| Compound | Space group | System | Functional | Remark | Heat of solution from its element [eV] |
|---|---|---|---|---|---|
| IrO2 (iridium oxide) | No. 136 | dilute fluorine at the oxygen position | r²SCAN | with a chemical potential of -1.42 eV for the replaced atom | -1.29 |
| Ca2Pd5Cu2In | P4/mbm | dilute Ir solute | r²SCAN | it replaces Pd; with a chemical potential of -0.53 eV for the replaced atom | 0.19 |
| L12 CrPt3 | No. 221 | dilute solid solution of lanthanum | r²SCAN | it replaces Cr; with a chemical potential of -1.19 eV for the replaced atom | -1.87 |
| CaPd2P2 | No. 139 | dilute solid solution of tellurium | r²SCAN | it replaces P; with a chemical potential of -0.46 eV for the replaced atom | 0.55 |